Simulation summary

the MgHf2C(11-20) surface (R-3m, No. 166) (8.1 Å film) was studied in TM, where its work function equals 3.43 eV.